Relaxed structures from a DFT study of these cases:
- interstitial P in CoSi (P213); P takes a site of Si and pushes that atom out
- a neutral Co vacancy in CoSi (P213)
- P trapped at a vacancy of Co in CoSi (P213)
- a neutral Si vacancy in CoSi (P213)
- P trapped at a vacancy of Si in CoSi (P213)
- P migration by the interstitial mechanism in CoSi (P213); at rest P takes a site of Si and pushes that atom out

They can include metastable forms, forms that only their symmetry keeps from distorting, and reference structures, such as a clean host or a free molecule. Many lattices were held, and may come from another functional. Learned potentials proposed many of the starting structures, and made any amorphous part.

A supercell (64 Co, 1 P and 64 Si atoms), relaxed in r2SCAN:
129
Lattice="8.7669 0 8.7669 0 8.7669 8.7669 0 -8.7669 8.7669" pbc="T T T"
Co 1.552 -0.65 2.847
Si 0.68 1.487 2.881
Co 0.643 -3.741 5.028
Co 0.633 0.626 5.04
Si 1.509 -1.516 5.07
Si 1.579 2.706 5.108
Co 3.743 -1.56 5.928
Si 2.896 0.631 5.888
Co 1.547 -5.019 7.222
Co 1.541 -0.637 7.212
Co 5.919 -0.649 7.217
Co 1.538 3.752 7.183
Si 0.684 -2.874 7.253
Si 0.667 1.524 7.256
Si 5.075 1.483 7.265
Si 0.493 6.01 7.66
Co 2.82 -2.839 8.134
Si 3.69 -0.688 8.081
Co 2.823 1.545 8.12
Si 3.708 3.651 8.128
Co 0.641 -8.108 9.425
Co 0.652 -3.753 9.393
Co 5.004 -3.755 9.424
Si 1.504 -1.488 9.415
Co 0.634 0.648 9.403
Co 5.019 0.64 9.409
Si 5.879 2.875 9.432
Si 1.514 -5.885 9.462
Si 5.865 -1.503 9.461
Si 1.502 2.863 9.454
Co 0.635 4.975 9.52
Si 1.549 7.287 9.499
Co 3.72 -5.93 10.326
Si 2.867 -3.716 10.293
Co 3.73 -1.55 10.313
Co 8.125 -1.561 10.308
Si 2.873 0.694 10.258
Si 7.258 0.675 10.261
Co 3.738 2.825 10.32
Si 2.894 5.059 10.303
Si 0.713 -2.828 11.488
Co 5.931 -5.048 11.603
Si 5.072 -2.883 11.627
Co 1.54 -0.607 11.576
Co 5.955 -0.643 11.582
Si 0.677 1.541 11.618
Si 5.064 1.507 11.632
Co 1.556 3.73 11.615
Co 5.891 3.749 11.57
Si 5.076 5.899 11.645
Co 1.495 -5.015 11.712
Si 0.688 5.892 11.666
Si 7.956 3.577 12.334
Si 3.784 -0.653 12.395
Co 2.864 -7.254 12.486
Si 3.707 -5.072 12.463
Co 2.819 -2.836 12.49
Co 7.232 -2.827 12.497
Si 8.095 -0.694 12.457
Co 7.195 1.511 12.512
Co 2.833 1.559 12.504
Si 3.691 3.699 12.468
Co 2.838 5.933 12.514
Si 3.707 8.066 12.461
Si 0.494 -3.914 13.671
Co 5.138 -3.745 13.744
P 1.734 -1.049 13.664
Co 5.037 -8.145 13.776
Si 5.925 -5.92 13.825
Si 5.933 -1.484 13.821
Co 0.623 0.703 13.783
Co 5.049 0.666 13.787
Si 1.514 2.899 13.838
Si 5.876 2.889 13.828
Co 5.009 5.041 13.781
Si 5.901 7.252 13.819
Co 3.794 -1.448 14.628
Co 8.142 2.946 14.65
Co 3.788 -6.018 14.688
Co 8.125 -5.935 14.699
Si 7.285 -3.697 14.658
Co 8.133 -1.543 14.7
Si 7.269 0.696 14.666
Si 2.93 0.76 14.716
Co 3.742 2.861 14.704
Si 2.865 5.072 14.66
Si 7.093 5.112 14.728
Si 3.276 -3.887 14.775
Co 1.666 -2.657 14.778
Co 5.926 -5.026 15.968
Si 5.11 -2.829 16.044
Co 5.932 -0.63 15.981
Si 5.074 1.519 16.034
Co 5.897 3.724 16.015
Si 5.012 5.887 16.049
Co 1.501 -0.575 16.065
Si 0.673 1.542 16.052
Si 8.073 -5.062 16.834
Si 3.696 -0.689 16.846
Si 8.079 -0.674 16.837
Co 7.204 -7.21 16.886
Co 2.893 -2.873 16.939
Co 7.228 -2.83 16.881
Co 2.838 1.554 16.904
Co 7.225 1.558 16.873
Si 3.682 3.7 16.863
Si 8.075 3.698 16.859
Co 7.13 5.919 16.941
Si 8.026 8.131 16.867
Co 5.036 -3.739 18.182
Si 5.893 -1.502 18.212
Co 5.024 0.641 18.173
Si 5.877 2.865 18.225
Co 8.126 -5.958 19.038
Si 7.262 -3.703 19.016
Si 2.881 0.682 19.045
Si 7.248 0.687 19.029
Co 3.751 -1.55 19.082
Co 8.107 -1.524 19.053
Co 8.104 2.831 19.081
Si 7.232 5.058 19.075
Co 5.937 -0.663 20.367
Si 5.074 1.495 20.399
Si 8.056 -0.686 21.23
Si 8.084 3.698 21.233
Co 7.324 -2.889 21.293
Co 7.223 1.541 21.26
Si 7.247 0.678 23.419
Co 8.098 -1.565 23.468

A supercell (64 Co, 1 P and 64 Si atoms), relaxed in r2SCAN:
129
Lattice="8.7669 0 8.7669 0 8.7669 8.7669 0 -8.7669 8.7669" pbc="T T T"
Co 1.548 -0.652 2.833
Si 0.665 1.514 2.854
Co 0.646 -3.747 5.048
Co 0.644 0.646 5.018
Si 1.506 -1.496 5.068
Si 1.506 2.873 5.053
Co 3.742 -1.546 5.937
Si 2.871 0.688 5.878
Co 1.559 -0.638 7.22
Co 5.948 -0.623 7.213
Si 0.693 1.505 7.25
Co 1.557 3.728 7.205
Co 1.499 -5.042 7.255
Si 0.698 -2.838 7.252
Si 5.074 1.515 7.26
Si 0.692 5.861 7.25
Co 2.862 -2.835 8.148
Si 3.707 -0.668 8.073
Co 2.835 1.552 8.119
Si 3.689 3.693 8.08
Si 0.553 -6.377 9.038
Co 0.613 -8.404 9.41
P 2.2 -5.254 9.402
Co 0.622 -3.723 9.408
Co 5.073 -3.707 9.42
Si 1.515 -1.484 9.445
Si 5.917 -1.495 9.449
Co 0.647 0.646 9.403
Co 5.043 0.655 9.393
Si 1.514 2.869 9.448
Co 0.652 4.998 9.411
Si 5.833 2.887 9.451
Si 1.544 7.141 9.482
Co 8.123 -1.594 10.345
Co 3.785 -1.465 10.318
Si 7.24 0.644 10.3
Si 2.879 0.699 10.268
Co 3.731 2.83 10.324
Si 2.885 5.053 10.285
Co 3.905 -5.919 10.363
Si 3.021 -3.493 10.432
Co 1.561 -5 11.579
Co 5.962 -5.006 11.612
Co 1.562 -0.643 11.593
Co 5.927 -0.638 11.62
Si 0.693 1.505 11.622
Si 5.063 1.517 11.649
Co 1.551 3.737 11.604
Co 5.873 3.777 11.645
Si 0.677 -2.867 11.655
Si 5.122 -2.844 11.666
Si 0.689 5.872 11.661
Si 5.048 5.904 11.662
Co 2.824 -7.211 12.485
Si 3.72 -5.069 12.493
Co 2.861 -2.814 12.54
Co 7.237 -2.827 12.516
Si 3.706 -0.659 12.478
Si 8.087 -0.682 12.47
Co 2.828 1.548 12.512
Co 7.205 1.539 12.513
Si 3.684 3.703 12.478
Si 8.05 3.72 12.516
Co 2.825 5.936 12.521
Si 3.692 8.085 12.469
Co 0.648 0.607 13.728
Co 5.023 -8.123 13.793
Si 5.891 -5.888 13.824
Co 0.65 -3.743 13.783
Co 5.031 -3.727 13.796
Si 1.508 -1.527 13.818
Si 5.899 -1.494 13.842
Co 5.035 0.651 13.8
Si 1.506 2.879 13.824
Si 5.888 2.878 13.829
Co 5.017 5.034 13.808
Si 5.882 7.266 13.833
Si 7.239 -3.674 14.63
Si 2.901 0.663 14.649
Si 7.267 5.073 14.649
Co 3.74 -5.94 14.69
Co 8.121 -5.929 14.689
Si 2.885 -3.707 14.663
Co 3.749 -1.55 14.695
Co 8.127 -1.539 14.704
Si 7.268 0.688 14.658
Co 3.731 2.825 14.691
Co 8.131 2.83 14.693
Si 2.863 5.077 14.661
Si 0.695 1.317 15.816
Co 5.885 -5.024 15.963
Si 5.056 -2.861 16.024
Co 1.583 -0.714 15.956
Co 5.934 -0.634 15.984
Si 5.07 1.497 16.028
Co 5.983 3.738 15.964
Si 5.099 5.92 16.02
Si 3.874 3.757 16.702
Si 7.929 -4.891 16.75
Si 8.085 -0.665 16.845
Si 8.11 3.686 16.841
Si 8.07 8.005 16.817
Co 7.291 -7.197 16.931
Co 2.851 -2.859 16.883
Co 7.194 -2.784 16.885
Si 3.696 -0.693 16.855
Co 7.227 1.548 16.883
Co 2.783 1.554 16.902
Co 7.229 5.913 16.881
Co 5.006 -3.728 18.171
Si 5.878 -1.492 18.222
Co 5.022 0.64 18.162
Si 5.952 2.886 18.213
Si 2.885 0.676 19.045
Si 7.264 0.686 19.034
Si 7.281 5.057 19.041
Si 7.205 -3.649 19.059
Co 3.744 -1.558 19.093
Co 8.129 -1.546 19.081
Co 8.137 2.83 19.083
Co 7.9 -5.862 19.217
Co 5.932 -0.642 20.363
Si 5.091 1.483 20.428
Si 8.073 -0.69 21.213
Si 8.093 3.694 21.235
Co 7.205 -2.82 21.283
Co 7.223 1.548 21.268
Co 8.128 -1.562 23.447
Si 7.251 0.679 23.397

A supercell (64 Co, 1 P and 64 Si atoms), relaxed in r2SCAN:
129
Lattice="8.7669 0 8.7669 0 8.7669 8.7669 0 -8.7669 8.7669" pbc="T T T"
Co 1.589 -0.743 2.854
Si 0.085 0.894 2.901
Co 0.628 -3.742 5.014
Si 1.526 -1.534 5.096
Co 0.625 0.588 5.063
Si 1.507 2.861 5.087
Co 3.759 -1.555 5.942
Si 2.886 0.671 5.916
Co 1.551 -4.979 7.107
Si 0.689 -2.856 7.248
Co 1.553 -0.647 7.223
Co 5.945 -0.637 7.227
Si 5.068 1.507 7.249
Co 1.551 3.74 7.219
Si 0.684 1.507 7.263
Si 0.688 5.886 7.263
Co 2.838 -2.822 8.107
Si 3.7 -0.684 8.077
Co 2.833 1.553 8.12
Si 3.696 3.693 8.082
Si 1.517 -5.659 9.147
Co 0.753 -8.085 9.43
Co 0.621 -3.67 9.395
Co 5.018 -3.749 9.409
Co 0.638 0.653 9.404
Co 4.995 0.653 9.391
Si 1.502 2.876 9.444
Si 5.894 2.887 9.449
Co 0.633 5.024 9.415
Si 1.499 7.221 9.444
Si 1.51 -1.479 9.45
Si 5.882 -1.514 9.458
Si 7.118 0.673 10.153
Co 3.66 -5.941 10.328
Si 2.892 -3.614 10.257
Co 3.745 -1.523 10.312
Si 2.86 0.696 10.267
Co 3.738 2.834 10.307
Si 2.88 5.044 10.271
Co 8.12 -1.498 10.355
P 1.647 -6.724 11.024
Co 5.913 -5.04 11.586
Co 1.605 -4.785 11.641
Si 5.052 -2.88 11.645
Co 5.918 -0.659 11.628
Co 1.546 -0.619 11.604
Si 0.68 1.511 11.638
Si 5.02 1.498 11.638
Co 1.547 3.733 11.591
Co 5.942 3.742 11.586
Si 0.685 5.857 11.635
Si 0.66 -2.775 11.677
Si 5.087 5.874 11.651
Si 3.737 -5.026 12.5
Co 7.177 -2.922 12.509
Co 2.844 -2.79 12.538
Si 3.691 -0.673 12.467
Co 2.83 1.55 12.502
Si 3.704 3.696 12.457
Si 8.073 3.692 12.48
Co 2.852 5.907 12.511
Si 3.738 8.035 12.479
Co 2.94 -7.256 12.559
Si 7.979 -0.913 12.646
Co 7.064 1.55 12.562
Co 5.045 -8.143 13.805
Si 5.893 -5.9 13.84
Co 0.64 -3.736 13.796
Co 5.034 -3.744 13.818
Co 0.643 0.644 13.789
Co 5.008 0.623 13.803
Si 1.501 2.873 13.795
Co 5.039 5.03 13.793
Si 5.909 7.258 13.848
Si 1.506 -1.492 13.852
Si 5.85 -1.537 13.862
Si 5.872 2.905 13.858
Si 2.873 0.686 14.648
Si 2.904 5.08 14.634
Co 3.743 -5.935 14.699
Co 8.13 -5.933 14.698
Si 2.871 -3.702 14.663
Si 7.254 -3.726 14.671
Co 3.729 -1.558 14.705
Si 7.236 0.683 14.691
Co 3.745 2.836 14.683
Co 8.126 2.828 14.698
Si 7.269 5.074 14.667
Co 8.096 -1.581 14.754
Co 5.923 -5.038 15.989
Si 5.064 -2.89 16.036
Co 5.933 -0.66 15.996
Co 1.554 -0.639 16.002
Si 0.692 1.502 15.997
Si 5.075 1.506 16.014
Co 5.943 3.748 15.99
Si 5.087 5.899 16.031
Si 8.057 -5.041 16.832
Si 3.73 -0.714 16.815
Co 2.86 1.542 16.849
Si 3.728 3.714 16.804
Si 8.087 3.7 16.847
Co 7.234 -7.204 16.874
Co 2.835 -2.846 16.896
Co 7.215 -2.838 16.894
Si 8.078 -0.677 16.865
Co 7.217 1.557 16.89
Co 7.227 5.948 16.909
Si 8.103 8.094 16.858
Co 5.032 -3.75 18.176
Si 5.909 -1.521 18.221
Co 5.072 0.643 18.159
Si 5.889 2.875 18.22
Si 3.024 0.48 18.927
Si 7.268 0.692 19.044
Si 7.258 5.068 19.041
Co 8.197 -5.934 19.092
Si 7.268 -3.691 19.053
Co 3.772 -1.609 19.075
Co 8.114 -1.528 19.084
Co 8.124 2.834 19.08
Co 5.946 -0.649 20.366
Si 5.102 1.504 20.405
Si 8.075 -0.671 21.242
Si 8.079 3.683 21.224
Co 7.22 -2.828 21.287
Co 7.22 1.553 21.28
Si 7.267 0.682 23.425
Co 8.134 -1.546 23.48

A supercell (64 Co, 1 P and 64 Si atoms), relaxed in r2SCAN:
129
Lattice="8.7669 0 8.7669 0 8.7669 8.7669 0 -8.7669 8.7669" pbc="T T T"
Co 1.546 -0.637 2.839
Si 0.509 1.461 2.819
Co 0.65 -3.74 5.027
Co 0.574 0.612 5.037
Si 1.488 -1.514 5.071
Si 1.396 2.93 5.088
Co 3.708 -1.549 5.948
Si 2.799 0.636 5.904
Co 1.543 -5.021 7.215
Co 1.529 -0.66 7.239
Co 1.577 3.736 7.199
Si 0.68 -2.88 7.257
Co 5.999 -0.721 7.312
Si 0.675 1.506 7.253
Si 5.097 1.502 7.349
Si 0.706 5.882 7.273
Co 2.828 -2.827 8.108
Si 3.706 -0.687 8.09
Co 2.841 1.563 8.103
Si 3.714 3.686 8.067
Co 0.632 -8.135 9.409
Si 1.483 -5.887 9.444
Co 0.623 -3.727 9.397
Co 5.007 -3.7 9.401
Co 0.687 0.641 9.386
Co 5.014 0.633 9.429
Si 1.511 2.875 9.446
Co 0.653 5.018 9.411
Si 1.513 -1.513 9.451
Si 5.894 -1.52 9.48
Si 5.882 2.88 9.457
Si 1.522 7.256 9.464
Si 2.846 -3.673 10.243
Co 3.717 -5.889 10.272
Co 8.137 -1.553 10.333
Co 3.726 -1.544 10.324
Si 2.876 0.688 10.272
Si 7.234 0.673 10.265
Co 3.739 2.831 10.312
Si 2.883 5.072 10.275
Co 1.487 -4.98 11.554
Co 5.982 -4.942 11.583
Si 0.672 -2.86 11.644
Si 5.064 -2.84 11.646
Co 1.552 -0.642 11.598
Co 5.923 -0.639 11.607
Si 0.715 1.51 11.64
Si 5.051 1.508 11.644
Co 1.555 3.738 11.588
Co 5.914 3.749 11.597
Si 0.695 5.892 11.646
Si 5.066 5.893 11.65
Si 3.613 -4.945 12.38
Co 2.455 -7.137 12.501
Co 2.816 -2.805 12.505
Co 7.214 -2.832 12.523
Si 3.692 -0.674 12.467
Si 8.056 -0.699 12.471
Co 2.837 1.553 12.509
Co 7.175 1.55 12.509
Si 3.695 3.7 12.458
Si 8.05 3.709 12.455
Co 2.826 5.915 12.511
Si 3.69 8.024 12.515
P 4.401 -7.218 12.747
Co 5.017 -3.758 13.776
Co 0.628 -3.722 13.793
Si 1.52 -1.504 13.848
Si 5.88 -1.508 13.837
Co 0.678 0.629 13.807
Co 5.015 0.639 13.791
Si 1.524 2.879 13.835
Si 5.87 2.88 13.82
Co 5.015 5.022 13.797
Si 6.041 -5.812 13.874
Si 5.94 7.148 13.904
Co 5.195 -8.345 14.13
Co 3.8 -6.058 14.561
Si 2.879 -3.701 14.645
Co 8.169 -5.919 14.715
Si 7.272 -3.683 14.674
Co 3.745 -1.557 14.7
Co 8.114 -1.555 14.7
Si 2.884 0.685 14.663
Si 7.231 0.686 14.66
Co 3.739 2.84 14.697
Co 8.091 2.838 14.707
Si 2.87 5.063 14.656
Si 7.271 5.065 14.663
Co 5.925 3.764 15.943
Co 5.922 -5.032 15.992
Si 5.066 -2.882 16.024
Co 1.563 -0.646 15.995
Co 5.932 -0.648 15.981
Si 0.705 1.507 16.04
Si 5.065 1.51 15.998
Si 5.066 5.896 16.034
Si 8.08 -5.058 16.849
Si 3.691 -0.696 16.842
Si 8.085 -0.699 16.828
Si 3.677 3.715 16.835
Si 8.1 3.699 16.84
Co 7.244 -7.212 16.921
Co 2.844 -2.843 16.893
Co 7.208 -2.832 16.891
Co 7.221 1.543 16.881
Co 2.829 1.559 16.887
Co 7.239 5.918 16.906
Si 8.116 8.055 16.881
Co 5.034 0.632 18.096
Si 5.905 3.026 18.059
Co 5.018 -3.738 18.178
Si 5.882 -1.514 18.225
Si 7.244 -3.698 19.035
Si 7.398 0.557 18.974
Si 2.872 0.705 19.031
Si 7.284 5.091 19.039
Co 8.088 -5.914 19.06
Co 8.129 -1.57 19.076
Co 3.745 -1.528 19.106
Co 8.107 2.81 19.069
Si 5.629 1.686 19.893
Co 5.932 -0.622 20.415
Si 8.132 3.718 21.217
Co 7.221 -2.835 21.271
Si 8.095 -0.7 21.259
Co 7.33 1.545 21.327
Co 8.159 -1.574 23.496
Si 7.363 0.667 23.508

A supercell (64 Co, 1 P and 64 Si atoms), relaxed in r2SCAN:
129
Lattice="8.7669 0 8.7669 0 8.7669 8.7669 0 -8.7669 8.7669" pbc="T T T"
Co 1.528 -0.683 2.817
Si 0.584 1.397 2.867
Co 0.648 -3.744 5.033
Co 0.621 0.603 5.042
Si 1.504 -1.52 5.068
Si 1.451 2.802 5.069
Co 3.755 -1.537 5.918
Si 2.869 0.653 5.91
Co 1.555 -5.015 7.222
Co 1.542 -0.65 7.216
Co 5.934 -0.642 7.207
Co 1.558 3.743 7.187
Si 0.694 5.881 7.249
Si 0.68 -2.873 7.251
Si 0.677 1.501 7.26
Si 5.075 1.487 7.303
Co 2.834 -2.799 8.059
Si 3.699 -0.676 8.072
Co 2.814 1.548 8.139
Si 3.68 3.713 8.135
Co 0.616 -8.159 9.395
Si 1.435 -5.927 9.393
Co 0.63 -3.718 9.421
Co 5.021 -3.739 9.405
Si 1.5 -1.481 9.441
Si 5.888 -1.516 9.444
Co 5.016 0.629 9.412
Co 0.645 0.65 9.4
Co 0.643 5.017 9.398
Si 1.497 7.24 9.449
Si 1.504 2.882 9.45
Si 5.862 2.871 9.455
Si 2.825 -3.617 10.098
Co 8.116 -1.565 10.313
Co 3.745 -1.534 10.308
Si 2.872 0.699 10.269
Si 7.229 0.65 10.256
Co 3.732 2.837 10.325
Si 2.87 5.075 10.281
Co 3.666 -5.866 10.381
Co 1.172 -5.189 11.51
Co 6.023 -5.062 11.592
Si 5.1 -2.871 11.647
Si 0.66 -2.825 11.623
Co 1.544 -0.604 11.582
Co 5.929 -0.644 11.597
Si 0.692 1.519 11.648
Si 5.063 1.515 11.64
Co 1.554 3.745 11.6
Co 5.903 3.746 11.601
Si 0.68 5.878 11.642
Si 5.059 5.889 11.647
P 2.909 -4.502 12.12
Si 3.737 -0.573 12.442
Co 2.756 -7.34 12.491
Co 7.227 -2.841 12.518
Si 8.067 -0.71 12.471
Co 7.175 1.514 12.517
Co 2.836 1.568 12.512
Si 3.695 3.708 12.469
Si 7.963 3.678 12.502
Co 2.83 5.932 12.51
Si 3.7 8.058 12.466
Co 2.827 -2.561 12.58
Si 4.307 -5.798 12.784
Co 0.692 -3.76 13.715
Co 5.032 -8.059 13.761
Co 5.08 -3.757 13.831
Si 5.894 -1.503 13.84
Co 0.652 0.654 13.802
Co 5.035 0.656 13.812
Si 1.534 2.888 13.84
Si 5.875 2.873 13.846
Co 5.025 5.024 13.79
Si 5.887 7.272 13.828
Si 1.485 -1.448 13.882
Si 6.129 -5.901 14.048
Si 2.883 5.072 14.648
Co 8.205 -5.93 14.743
Si 2.919 -3.666 14.696
Si 7.279 -3.677 14.683
Co 3.779 -1.524 14.734
Co 8.123 -1.548 14.705
Si 2.886 0.699 14.671
Si 7.254 0.679 14.668
Co 3.74 2.841 14.707
Co 8.104 2.833 14.707
Si 7.269 5.061 14.65
Co 3.741 -5.982 14.843
Si 5.083 -2.868 16.046
Co 1.555 -0.637 15.999
Co 5.938 -0.636 15.995
Si 0.697 1.489 16.038
Si 5.071 1.515 16.024
Co 5.928 3.745 15.987
Si 5.077 5.893 16.012
Co 5.95 -5.004 16.055
Si 8.082 -0.682 16.845
Si 3.697 3.706 16.842
Si 8.085 3.695 16.843
Si 8.076 8.06 16.844
Co 7.214 -7.235 16.891
Si 8.087 -5.068 16.87
Co 2.831 -2.828 16.9
Co 7.234 -2.834 16.905
Si 3.695 -0.685 16.857
Co 2.839 1.56 16.913
Co 7.213 1.551 16.893
Co 7.219 5.924 16.882
Co 5.027 0.638 18.147
Co 5.015 -3.727 18.189
Si 5.888 -1.519 18.208
Si 5.892 2.887 18.209
Co 8.037 -5.988 19.026
Si 7.245 -3.708 19.049
Si 2.854 0.667 19.029
Si 7.294 0.669 19.021
Si 7.271 5.067 19.029
Co 3.742 -1.553 19.08
Co 8.109 -1.541 19.068
Co 8.135 2.824 19.078
Si 5.173 1.369 20.236
Co 5.954 -0.685 20.362
Si 8.094 -0.684 21.232
Si 8.122 3.694 21.235
Co 7.21 -2.831 21.286
Co 7.249 1.538 21.273
Si 7.288 0.661 23.43
Co 8.13 -1.567 23.464

A supercell (64 Co, 1 P and 64 Si atoms), relaxed in r2SCAN:
129
Lattice="8.7669 0 8.7669 0 8.7669 8.7669 0 -8.7669 8.7669" pbc="T T T"
Co 1.537 -0.651 2.841
Si 0.587 1.479 2.971
Co 0.636 -3.741 4.962
Si 1.509 -1.502 5.05
Co 0.635 0.633 5.059
Si 1.506 2.87 5.093
Co 3.751 -1.526 5.918
Si 2.878 0.698 5.888
Co 1.553 -5.072 6.982
Si 0.765 -2.914 7.149
Co 1.553 -0.634 7.205
Co 5.95 -0.617 7.213
Co 1.556 3.735 7.227
Si 0.69 1.52 7.263
Si 5.096 1.531 7.26
Si 0.684 5.888 7.277
Co 2.884 -2.737 8.052
Si 3.747 -0.634 8.051
Co 2.843 1.554 8.126
Si 3.707 3.691 8.08
Co 1.672 -4.457 9.205
Co 0.597 -8.251 9.442
Co 5.072 -3.715 9.403
Si 1.639 -1.356 9.425
Co 0.63 0.657 9.406
Co 5.054 0.669 9.408
Si 1.508 2.876 9.444
Si 5.899 2.91 9.443
Co 0.641 5.017 9.406
P 0.049 -3.387 9.491
Si 5.915 -1.482 9.451
Si 1.506 7.218 9.461
Si 1.55 -6.384 9.793
Co 3.739 -5.912 10.306
Co 8.119 -1.563 10.33
Co 3.786 -1.485 10.324
Si 2.898 0.714 10.284
Si 7.258 0.711 10.292
Co 3.748 2.837 10.311
Si 2.862 5.056 10.272
Si 3.109 -3.61 10.466
Co 5.926 -5.021 11.593
Co 1.552 -0.651 11.612
Co 5.944 -0.626 11.616
Si 0.678 1.495 11.629
Si 5.062 1.5 11.65
Co 1.551 3.731 11.58
Si 0.685 5.885 11.625
Co 1.526 -4.992 11.68
Si 5.124 -2.836 11.673
Co 5.88 3.695 11.674
Si 5 5.917 11.715
Si 0.692 -2.811 11.851
Co 2.817 -7.217 12.491
Si 3.711 -5.083 12.502
Co 7.227 -2.833 12.507
Si 3.711 -0.672 12.485
Si 8.08 -0.697 12.476
Co 2.838 1.525 12.492
Co 7.212 1.549 12.52
Si 3.683 3.684 12.472
Si 8.067 3.71 12.499
Co 2.825 5.931 12.5
Si 3.689 8.088 12.477
Co 2.87 -2.824 12.568
Si 1.49 2.84 13.737
Co 5.021 -8.113 13.782
Si 5.893 -5.889 13.829
Co 5.038 -3.74 13.804
Si 5.901 -1.506 13.849
Co 0.643 0.628 13.779
Co 5.034 0.64 13.803
Co 5.028 5.024 13.804
Si 5.885 7.283 13.846
Co 0.631 -3.75 13.86
Si 1.523 -1.495 13.874
Si 5.89 2.869 13.864
Co 8.116 -5.974 14.627
Si 7.277 -3.706 14.632
Si 2.903 5.077 14.616
Co 3.751 -5.936 14.71
Si 2.893 -3.705 14.688
Co 3.748 -1.544 14.707
Co 8.132 -1.549 14.694
Si 2.874 0.685 14.655
Si 7.251 0.684 14.667
Co 3.754 2.81 14.688
Co 8.114 2.832 14.718
Si 7.248 5.067 14.686
Co 5.968 -5.006 15.982
Si 5.064 -2.879 16.019
Co 1.553 -0.652 15.988
Co 5.932 -0.654 15.992
Si 0.696 1.48 16.022
Si 5.069 1.51 16.026
Co 5.924 3.748 15.998
Si 5.084 5.908 16.018
Si 8.19 -5.128 16.723
Si 3.696 -0.684 16.84
Si 8.093 -0.638 16.809
Si 3.668 3.737 16.807
Si 8.073 8.069 16.833
Co 7.249 -7.197 16.91
Co 2.837 -2.836 16.894
Co 7.276 -2.802 16.875
Co 2.84 1.536 16.881
Co 7.212 1.558 16.887
Si 8.079 3.701 16.852
Co 7.22 5.938 16.889
Co 4.98 -3.713 18.163
Si 5.858 -1.49 18.192
Co 5.036 0.651 18.164
Si 5.889 2.89 18.209
Co 8.134 -5.763 19.036
Si 7.249 0.704 19.031
Si 7.266 5.067 19.038
Co 3.741 -1.571 19.085
Co 8.157 -1.572 19.113
Si 2.971 0.58 19.069
Co 8.124 2.834 19.076
Si 6.918 -3.631 19.209
Co 5.938 -0.638 20.349
Si 5.067 1.521 20.402
Si 8.072 3.692 21.204
Co 7.189 -2.812 21.325
Si 8.063 -0.663 21.258
Co 7.207 1.543 21.257
Si 7.261 0.683 23.414
Co 8.125 -1.552 23.47

A supercell (63 Co, 1 P and 64 Si atoms), relaxed in r2SCAN:
128
Lattice="8.7669 0 8.7669 0 8.7669 8.7669 0 -8.7669 8.7669" pbc="T T T"
Si 0.657 1.587 2.809
P 1.824 -0.657 3.198
Co 0.678 0.529 4.915
Co 0.647 -3.741 5.044
Si 1.522 2.856 5.058
Si 1.535 -1.63 5.328
Si 2.908 0.675 5.933
Co 3.786 -1.572 5.994
Co 1.547 -5.018 7.215
Co 5.942 -0.636 7.236
Co 1.55 3.736 7.213
Si 0.65 -2.891 7.308
Co 1.554 -0.612 7.273
Si 0.687 1.513 7.274
Si 5.073 1.521 7.282
Si 0.686 5.888 7.255
Co 2.825 -2.833 8.138
Si 3.712 -0.682 8.117
Co 2.838 1.56 8.136
Si 3.695 3.707 8.079
Co 0.618 -8.097 9.381
Si 1.502 -5.868 9.435
Co 5.012 -3.758 9.413
Co 0.636 -3.737 9.421
Si 5.877 -1.512 9.448
Co 0.639 0.648 9.419
Co 5.025 0.651 9.421
Si 5.878 2.887 9.45
Co 0.639 5.037 9.409
Si 1.481 7.308 9.398
Si 1.506 -1.506 9.473
Si 1.505 2.881 9.454
Co 3.729 -5.963 10.335
Si 2.874 -3.705 10.279
Co 3.736 -1.555 10.322
Co 8.122 -1.558 10.324
Si 2.876 0.692 10.282
Si 7.267 0.68 10.279
Co 3.738 2.848 10.32
Si 2.859 5.083 10.266
Co 1.557 -5.032 11.608
Co 5.924 -5.033 11.603
Si 0.685 -2.878 11.648
Si 5.05 -2.89 11.644
Co 1.55 -0.639 11.604
Co 5.892 -0.645 11.586
Si 0.685 1.507 11.644
Si 5.063 1.515 11.643
Co 1.561 3.739 11.604
Co 5.931 3.743 11.603
Si 0.604 5.785 11.626
Si 5.083 5.883 11.624
Co 2.795 -7.345 12.487
Si 3.691 -5.085 12.472
Co 2.826 -2.841 12.51
Co 7.205 -2.847 12.501
Si 3.688 -0.685 12.468
Si 7.954 -0.692 12.469
Co 7.225 1.547 12.501
Co 2.833 1.557 12.508
Si 3.7 3.703 12.463
Si 8.08 3.7 12.465
Co 2.771 6.047 12.519
Si 3.975 8.015 12.582
Co 5.071 -8.098 13.846
Si 5.893 -5.883 13.841
Co 0.645 -3.755 13.791
Co 5.018 -3.746 13.792
Si 1.508 -1.508 13.83
Si 5.869 -1.514 13.836
Co 0.64 0.646 13.789
Co 5.026 0.645 13.785
Si 1.509 2.878 13.837
Si 5.898 2.876 13.833
Co 5.021 5.027 13.776
Si 5.952 7.241 13.89
Si 2.88 0.692 14.646
Co 3.731 -5.941 14.688
Co 8.125 -5.916 14.699
Si 2.873 -3.702 14.655
Si 7.25 -3.693 14.66
Co 3.737 -1.552 14.693
Co 8.11 -1.535 14.708
Si 7.263 0.682 14.657
Co 3.75 2.84 14.692
Co 8.15 2.799 14.691
Si 2.903 5.045 14.677
Si 7.274 5.053 14.659
Co 5.924 -5.015 15.987
Si 5.059 -2.872 16.026
Co 1.544 -0.626 15.959
Co 5.926 -0.638 15.984
Si 0.679 1.523 16.005
Si 5.069 1.509 16.024
Co 5.943 3.736 15.982
Si 5.082 5.872 16.047
Si 8.072 -5.06 16.846
Si 3.692 -0.68 16.829
Si 3.7 3.695 16.849
Si 8.088 3.693 16.848
Si 8.073 8.085 16.846
Co 7.217 -7.204 16.897
Co 2.828 -2.826 16.885
Co 7.206 -2.828 16.894
Si 8.068 -0.677 16.865
Co 2.827 1.568 16.865
Co 7.214 1.551 16.895
Co 7.219 5.928 16.896
Co 5.011 -3.724 18.18
Si 5.879 -1.506 18.216
Co 5.004 0.628 18.178
Si 5.879 2.864 18.223
Si 7.251 -3.688 19.04
Si 2.814 0.686 18.97
Si 7.262 0.694 19.039
Si 7.232 5.054 19.023
Co 8.094 -5.895 19.06
Co 8.124 -1.552 19.09
Co 3.681 -1.523 19.106
Co 8.126 2.837 19.086
Co 5.973 -0.656 20.357
Si 5.075 1.49 20.414
Si 8.098 -0.687 21.237
Si 8.073 3.684 21.242
Co 7.222 -2.838 21.279
Co 7.22 1.55 21.279
Si 7.277 0.696 23.439
Co 8.138 -1.551 23.472
